DFT results

We ran HSE on F_O–S_O in α-quartz SiO2 (P3221) (charge 0, spin 1/2, about C1 symmetry, nucleus: S with 2 Si at 2.07 to 2.11 Å, part of the defect, 2.11 Å from the atom with the most spin) (remark: this charge is never the stable one) and found that its ³³S NQCC is 21.5 MHz, its η_EFG is 0.37, its Voronoi atomic spin population ρ is 0.132 electrons, its atomic s spin population ρs (PAW sphere) is 0.004 electrons, its atomic p spin population ρp (PAW sphere) is 0.089 electrons and its d-orbital spin population in the atom's PAW sphere is 0.001 electrons.
We ran rev-vdW-DF2 on Al-terminated NiAl(100) with N at the transition state for inward diffusion (Γ_N = 10.6 nm⁻² (7 atoms per cell), only the most weakly bound adatom displaced, between the most stable site 0–2.15 Å deep and the most stable site 2.15–4.3 Å deep) and found that its greatest distance moved by a host atom under the combined influence of the cell's N atoms is 1.02 Å and its substrate distortion energy E_dist per cell from all nitrogen atoms combined is 1.99 eV.
When the oxygen vacancy with 2 adjacent Hf replaced by 2 Al near the interface between amorphous HfO2 and amorphous InGaZnO4 (d_int = 5.7 Å (in a-HfO2, from interface #1)) is calculated with TASK (remark: one site in one model; one charge is only metastable; the glass itself may hold the carrier; the defect moves or rebonds away from this site; the same calculation in HSE06 missed its lab check), the +1/0 CTL referenced to the VBM of amorphous InGaZnO4 is -0.08 eV.
We ran PBEsol on HSE06 geometries on Al on B's site next to Be on B's site in h-BN (P63/mmc) (at the measured lattice, charge +1, spin 1, about C1 symmetry, nucleus: Be with 3 N at 1.55 to 1.58 Å, part of the defect, 1.58 Å from the atom with the most spin) and found that its ⁹Be isotropic hyperfine interaction constant a is 3.05 MHz, its dipolar hyperfine coupling constant T of ⁹Be (A∥ = a_iso + 2T) is -0.58 MHz, its beryllium-9 nuclear quadrupole coupling constant (NQCC) is 2.14 MHz and its Voronoi atomic spin population ρ is 0.009 electrons.
We ran GGA-PBEsol on the GaN(10-10)-supported Re_5 cluster (bare support) (no reaction with the surface) (remark: the same calculation in r2SCAN+rVV10 missed its lab check; a larger cell may hold a lower, longer shape; the program warned about an electronic state) and found that its E_upright/heaped − E_flat is 0.16 eV.
We ran r2SCAN with semicore states on a Ga atom (bonded to 5 O at 1.83 to 2.05 Å) in amorphous gallium zinc oxide with an atomic Ga:Zn ratio of 5:1 (sample 4, generated by quenching, no defect introduced) (remark: such values missed their lab check; a learned potential made the glass) and found that its C_Q(⁷¹Ga) is 14.4 MHz.
When the reaction CO2* → CO* + O* on Al/Cu-terminated θ-CuAl2(101) is calculated with r2SCAN+rVV10//rev-vdW-DF2 (remark: not checked against measurements), the reaction energy with each species adsorbed separately is -0.88 eV.
We ran HSE on La_Al–Mg_Al in α-Al2O3 (R-3c) (charge 0, spin 1/2, about C1 symmetry, nucleus: O with 3 Al at 1.86 to 1.97 Å, 1 O at 2.12 Å and 1 Mg at 2.27 Å, with the most spin) and found that its atomic p spin population ρp (PAW sphere) is 0.415 electrons.
We ran r²SCAN on As-doped ZnO (P63mc, 2.78% of Zn sites substituted, 1.2×10²¹ cm⁻³) (periodic array of neutral dopants, undoped r2SCAN lattice, site symmetry m, no SOC) (remark: not checked against measurements; another form is close in energy, and other methods may prefer it) and found that its valence band edge shift due to doping (lowest split component) is -0.029 eV, its spectral weight (SW) of the lowest of the levels split from the top of the valence band is 42 %, its shift caused by doping in the second lowest of the levels split from the top of the valence band is 0.022 eV and its spectral weight of the second-lowest VBM-derived level is 40 %.
When an ordered monolayer of the amine C6H7N (R-NH2 → RNH2*, R = phenyl) on clean Al(111) single-crystal surface (Γ = 4.84 molecules nm⁻², 2/cell) is calculated with optB88-vdW on rev-vdW-DF2 geometries (remark: not checked against measurements; a thicker slab binds a little more weakly; not every molecule is bonded to the surface), the energy of reaction per attached molecule starting from the unfunctionalised substrate and the gas (negative if downhill) is -0.95 eV.
We ran DD-PBE0 on HSE06 geometries on N on O's site next to a vacancy of O in HfZrO4 (Pc) (polar orthorhombic phase, Hf and Zr in alternate (001) planes, charge 0, spin 1/2, on the O site with 1 Hf and 2 Zr at a mean 2.11 Å and the O site with 2 Hf and 2 Zr at a mean 2.19 Å, about C1 symmetry, nucleus: Hf with 6 O at 2.06 to 2.27 Å and 1 N at 2.15 Å, 6.39 Å from the atom with the most spin) (remark: the isotropic part lacks core polarization) and found that its isotropic component of the ¹⁷⁷Hf hyperfine tensor is 25.7 MHz and its dipolar ¹⁷⁷Hf hyperfine coupling constant T (A∥ = a_iso + 2T) is 0.91 MHz.
We ran rev-vdW-DF2 on the band of the C-C stretch of CH bonded to two C (mixed with the bend of CH bonded to two C and Ru; C-C stretch of CH bonded to two C and Ru; one mode per cell) at the reacting site before the step C5H5* + H* → CpH (earlier: CpH dissociates at a bond to H) on bare Ru(0001) (1.0 nm² cell) (remark: not checked against measurements) and found that its infrared band strength per cell for out-of-plane polarisation is 0.0 km/mol.
We ran HSE06 ΔSCF on r2SCAN geometries on a metal with a share of the trapped electrons at interstitial H (charge -1; with two electrons trapped on metals) in amorphous In2O3 (remark: not checked against measurements; a learned potential made the glass; without the cell's charged background, about 0.2 eV higher per unit of positive charge; most sites may ionize in a larger cell; some sites aren't minima in HSE06; most sites include a lasting rearrangement of the glass; most sites are probably less stable than at charge +1) and found that its In 3d ⟨ΔEb⟩ over 63 In sites (zero at the mean In binding energy of the film without defects) is -0.34 eV, its ΔEB(In 3d) relative to the In average in the defect-free film (minimum of 63 In sites) is -0.93 eV, its ΔBE(In 3d) relative to the In mean in the defect-free film (max of 63 In sites) is 0.18 eV, its In 3d BE shift vs. the defect-free film's In mean (average of the 10 sites with 3 O as bonded neighbors) is -0.21 eV, its In 3d BE shift vs. the defect-free film's In mean (average of the 41 sites with 4 O as bonded neighbors) is -0.35 eV and its In 3d BE shift vs. the defect-free film's In mean (average of the 12 sites with 5 O as bonded neighbors) is -0.41 eV.
We ran r²SCAN on an O atom (bonded to 2 In and 2 Zn; 2.84 Å from the defect) at an O vacancy (charge +2; the missing O was bonded to 3 In; nearest metals In at 2.5 Å, In at 2.6 Å, In at 3.0 Å, Zn at 3.2 Å and Zn at 3.4 Å) in amorphous 3:1:2 indium-gallium-zinc oxide (remark: not checked against measurements; a learned potential made the glass; without the cell's charged background, about 0.2 eV higher per unit of positive charge; with the core hole its sign may differ) and found that its initial-state O 1s core-level shift (CLS) from the mean O binding energy in the defect-free film is -0.17 eV and its change in the atom's initial-state O 1s binding energy on introducing the defect is 0.03 eV.
We ran r²SCAN on a N_O center in rhombohedral LaAlO3 (R-3c) (overall spin moment 0 μB when the defect charge is +3, 1 μB when it is +2, metastable arrangement when it is +3) (remark: one charge is never the lowest (negative U); one charge would lose its carrier to a band; one vibration describes it poorly; from an extrapolated curve; such values missed their lab check) and found that its Huang–Rhys factor S for relaxation in charge state +3 from the geometry of charge state +2 is 13 and its Huang–Rhys factor S for relaxation in charge state +2 from the geometry of charge state +3 is 130.
When the Si-O bond-breaking step in wet etching of low-k SiCOH (modeled by the Si(CH3)(OH)2-OSiH3 cluster) by H3PO4 in water (with 1 more explicit water and 1 M etchant, adduct-forming associative path) is calculated with r2SCAN-D4/SMD//B3LYP-D4 (remark: this method missed its lab check), the Gibbs free energy of activation ΔG‡ at 25 °C for the greatest climb from the reactants or any previously reached minimum is 87.9 kJ/mol and the log₁₀(k_TST/s⁻¹) per bond (25 °C, [etchant] = 1 M) is -2.6.
We ran r2SCAN+rVV10 on the etch step (*C)3Si• + CCl4(g) → (*C)3SiCl + CCl3(g) (the dangling bond taking Cl from CCl4) on (0001) face of 4H-SiC with one hydrogen atom bonded to every surface silicon atom (simulation cell of 0.98 nm²) (remark: on the hexagonally stacked one of this polytype's two terraces) and found that its position of the slab's highest filled level prior to reaction, with the vacuum level set to zero is -5.37 eV, its energy of the lowest unoccupied state of the initial slab, referenced to vacuum is -3.63 eV, its top of the slab's occupied states relative to vacuum at the end of the step, with any evolved gas removed is -6.28 eV and its bottom of the slab's unoccupied states relative to vacuum at the end of the step, with any evolved gas removed is -3.46 eV.
We ran transition-state theory on RPBE with r2SCAN+rVV10's prefactor on one adsorbed Si atom on an Mg(0001) substrate (remark: the same calculation in r2SCAN+rVV10 missed its lab check on barriers; only a scale, as the barrier is under 3 kT) and found that its single-path hopping rate in the most favorable direction at 400 °C is 4.3e+11 s⁻¹.
We ran r²SCAN on a Cr_Si center in sinoite (Si2N2O) (total spin moment of 1 μB in the +1 charge state and 2 μB in the 0 charge state) (remark: such energies were too low in their lab check) and found that its vertical emission energy for recombination of a conduction band electron with the defect in charge state +1 is 4.27 eV and its vertical optical transition energy for hole ionization at q = +1 is 1.36 eV.
We ran PBEsol ΔSCF on r2SCAN+rVV10 geometries on a C atom (in C2H5; bonded to 3 H and C) of reacted GaEt3 (split into C4H10Ga (on Ge) and C2H5 (on Si)) on pristine Si0.5Ge0.5(100) with buckled dimers in a p(2×2) arrangement (surface concentration Γ = 0.82 nm⁻²) (remark: not checked against measurements; one random arrangement of the alloy; other products may be lower) and found that its C 1s binding energy shift relative to C bonded to 3 H and C in gas-phase GaEt3 is -1.01 eV.
We ran HSE on vacant O site near the boundary between Al2O3 and GaN(0001) (amorphous Al2O3 on GaN(000-1) (N face), interface no. 2, 1.1 Å from the interface into the Al2O3) (remark: one site in one model; the glass itself may hold the carrier; the defect moves or rebonds away from this site; a lower structure may be missing; this method missed its lab check) and found that its Et − Ev (+2/0), GaN is 3.08 eV.
We ran RPBE//r2SCAN+rVV10 on the reaction SiH3* → SiH2* + H* (decomposition of an adsorbed fragment; the group's H moves to a surface N atom that is two bonds from its site, and its Si atom bonds to a surface In atom that is three or more bonds from its site) at two bonded surface atoms (In-H and N-SiH3) on otherwise uncovered (10-10) surface of InN (A = 1.61 nm² per surface cell) (remark: r2SCAN+rVV10 missed its lab check on barriers; other bonds change too; the product isn't quite the equation's) and found that its activation energy of the reverse reaction is 0.87 eV.
When an O atom (bonded to 3 In and 1 Zn; to 3 In without the defect; 2.93 Å from the defect) at interstitial H (charge -1; as a hydroxyl; nearest metals In at 2.6 Å, In at 2.6 Å, In at 2.7 Å, Zn at 2.9 Å and In at 2.9 Å) in amorphous In-Zn oxide (In:Zn = 5:1) is calculated with r²SCAN (remark: such values missed their lab check; a learned potential made the glass; it may ionize in a larger cell; metals trap two of the electrons, and in HSE06 such forms are almost never as stable as charge +1; includes a lasting rearrangement of the glass), the ¹⁷O quadrupolar coupling constant C_Q is -1.99 MHz and the quadrupolar asymmetry is 0.49.
When Hf_Al–V_N in AlN (total spin moment of 1 μB in the +1 charge state and 2 μB in the 0 charge state) is calculated with HISS (remark: such values missed their lab check), the emission linewidth at 0 K for electron capture by the +1 charge state is 0.52 eV and the free-to-bound emission linewidth at 0 K (hole capture in charge state 0) is 0.53 eV.
When S diffusion along the coincidence interface of Cu(111) with O-terminated α-quartz SiO2(0001) (matched at 4:1 surface cells, rotated by 0°, SiO2 strained by 2.8% and 2.8%) is calculated with r²SCAN (remark: this method missed its lab check; an idealized interface), the energy of the segregated solute minus that at its most stable site in bulk Cu is -1.21 eV.
When La_Ca–V_F in cubic CaF2 (Fm-3m) (charge 0, atom: F with 3 Ca at 2.39 Å and 1 La at 2.42 Å, 2.4 Å from the defect) is calculated with r²SCAN, the ground-state Bader charge of F is -0.84 e and the F Bader charge variation ΔQ with respect to the perfect lattice is 0.01 e.
We ran B3LYP-D4/C-PCM with no outer waters on aqueous-phase [Ce(C3H2O4)(OH)(H2O)4]+ (distorted pentagonal bipyramidal, singlet, ligand bound by 2 carboxyl O; ligand, in any protonation state: malonate) and found that its shortest Ce–O(carboxyl) bond length is 2.245 Å, its longest bond distance between Ce and a carboxyl O of the ligand is 2.250 Å, its cerium–hydroxide bond length is 2.080 Å, its shortest Ce–OH2 bond length is 2.505 Å and its longest Ce–water bond distance is 2.543 Å.
When the saddle point for the gas-phase SiBr4 + Al(C2H5)3 → SiBr3CH2CH3 + Al(C2H5)2Br ligand-exchange reaction (via the spin-singlet route) is calculated with ωB97X-D3(BJ), the Si···Br separation in the bond undergoing cleavage is 2.31 Å, the breaking-bond Si-Br MBO is 0.92, the Al···C separation in the bond undergoing cleavage is 2.05 Å, the breaking-bond Al-C MBO is 0.68, the forming Si–C bond length is 2.45 Å and the Mayer bond order (MBO) of the Si–C bond being formed is 0.42.
We ran LC-ωPBE-D3(BJ)/SMD//B3LYP-D4 on the aqueous cleavage of the Si-Si bond of SiF2-Si on an edge of a ten-atom silicon cage capped with H, as on a (100) face (a cluster model of silicon), by HF2⁻ with NH4⁺ (3 additional explicit water molecules, 1 M preassociated etchant, associative pathway) (remark: this method missed its lab check; the change with temperature is unreliable) and found that its log10 of the Eyring rate constant per bond (s⁻¹) at 80 °C and 1 M preassociated etchant is 0.1.
When interstitial Co in amorphous Ge2As3Se5 (q = +1, midgap Fermi level, mean over the most stable site in each supercell) is calculated with r²SCAN (remark: not checked against measurements; a learned potential made the glass; the guest binds to a flaw of the glass in some cells), the solution energy with bulk cobalt as the reference state is 0.17 eV and the solution energy (atomic Co reference) is -4.45 eV.
We ran r²SCAN on interstitial Ca in amorphous HfO2 (charge state +2, ground-state site in each structural model, averaged over models) (remark: a learned potential made the glass) and found that its Bader charge on the Ca atom is 1.60 e and its total magnetisation is 0.0 μ_B.
When the reaction Hf(NH3)Cp2* → HfCp2* + NH3* on Hf/N-terminated HfN(100) is calculated with harmonic transition-state theory on r2SCAN+rVV10//rev-vdW-DF2 (remark: the same calculation in rev-vdW-DF2 missed its lab check on barriers; the saddle has no imaginary mode on a rigid slab), the log10(kf/s⁻¹) at 200 °C is 11.0, the log10(kf/s⁻¹) at 300 °C is 11.3, the log10(kf/s⁻¹) at 400 °C is 11.5 and the log10 of the reverse reaction rate per site in s⁻¹ at unit coverages and 300 °C is 9.2.